Crystal, Symmetry, Functional, Result
Zr2Rh12Si7, P-3, r²SCAN, colour CIELAB (L*) 80; colour CIELAB (a*) -1; colour CIELAB (b*) 5; colour CIELAB (C*) 5
BaCaZn2, Amm2, r²SCAN, "electrons per atom (filled shells, Ba 5p) 6.0; band centre from the Fermi level (filled shells, Ba 5p) -14.12 eV; electrons per atom (filled shells, Zn 3d) 10; band centre from the Fermi level (filled shells, Zn 3d) -7.33 eV"
TaFeIrPt, Pmmm, r²SCAN, interband ε2 (3 eV) 25; interband ε2 (5 eV) 10
Zr2Ni2AlBi, I-42d, r²SCAN, "electrons per atom (filled shells, Bi 6s) 1.6; band centre from the valence band top (filled shells, Bi 6s) -11.49 eV; electrons per atom (filled shells, Bi 6p) 3.7; band centre from the valence band top (filled shells, Bi 6p) -3.14 eV"
Fe-1212 (Sr2YCu2FeO7), Ima2, r²SCAN+U shifted to the HSE06 gap, onset of direct absorption at 1 per μm 3.18 eV; calculated onset above band gap 0.37 eV; onset of direct absorption at 10 per μm 3.24 eV; direct absorption at 589 nm 0.00 per μm; efficiency of an ideal solar cell 0.5 μm thick by direct absorption 2.6 %
C36H20N10O10Pb2, P-1, r²SCAN + spin-orbit coupling, valence spin splitting 0.00 meV; valence spin splitting coefficient α 0.00 eV Å; conduction spin splitting 0.00 meV; conduction spin splitting coefficient α 0.00 eV Å
CsFeInH6, P312, r²SCAN, hole mass (in the ab plane) 7.5 m_e
RbKTeF6, P3, r²SCAN, nearest neighbours (Te–F) 1.98 Å; nearest neighbours (K–F) 2.74 Å; nearest neighbours (Rb–F) 2.75 Å
Ti5AuGa4, P4/mmm, r²SCAN, shear modulus 74.5 GPa; Young's modulus 188 GPa; Poisson ratio 0.26; density 7.56 g/cm³; hydrostatic bulk modulus 130 GPa; universal anisotropy index 0.61
Ca2PdAl3, P6_3/mmc, r²SCAN, absorption of a small sphere in water (400 to 700 nm) 19 μm²/μm³; absorption of a small sphere in water (700 to 1350 nm) 5.5 μm²/μm³
MnCu2Al3, P4/mmm, r²SCAN, mean Bader charge (Mn) -0.60 e; mean Bader charge (Cu) -1.43 e; mean Bader charge (Al) 1.15 e
YScSe3, Cmcm, r²SCAN, shear modulus 31.0 GPa; Young's modulus 81.6 GPa; Poisson ratio 0.32; density 5.20 g/cm³; hydrostatic bulk modulus 74.6 GPa; universal anisotropy index 2.0